Calculated properties

LAK on r2SCAN geometries predicts that an O atom (bonded to 3 In and 1 Ga; 3.35 Å from the defect) at an O vacancy (charge +2; the missing O was bonded to 3 In; nearest metals In at 2.3 Å, In at 2.6 Å, In at 2.7 Å, Ga at 2.8 Å and Ga at 3.1 Å) in amorphous InGaZnO4 (cooled at 3 K/ps) (remark: such values missed their lab check; a learned potential made the glass) has a ¹⁷O NMR quadrupolar coupling parameter C_Q of 3.84 MHz.
binary-encounter-Bethe (BEB) theory on Hartree-Fock orbitals with an ωB97M-V threshold predicts that gaseous TeCl(NH2) (name: amidochlorotellurium) (remark: not checked against measurements) has a total electron ionization cross section at 10 eV of 0.399 Å², a total electron ionization cross section at 12 eV of 0.972 Å², a total electron ionization cross section at 15 eV of 2.48 Å², a total electron ionization cross section at 20 eV of 4.95 Å², a total electron ionization cross section at 30 eV of 8.08 Å² and a total electron ionization cross section at 50 eV of 10.3 Å².
rev-vdW-DF2 gives TiHNF on the mixed nitrogen/titanium-terminated TiN (100) surface an intra-adsorbate Ti–H bond length of 1.88 angstrom and an intra-adsorbate Ti–N bond length of 1.72 angstrom.
DD-r2SCAN gives lithium replacing aluminum in 2H-AlN (lowest-energy configuration for each charge state) (remark: not checked against measurements) an ε(-/2-) − E_v of 2.35 eV, a pressure coefficient of the (-1/-2) transition level relative to the valence band maximum of 2 meV/GPa and a linear pressure coefficient of E_CBM − ε(-1/-2) of 42 meV/GPa.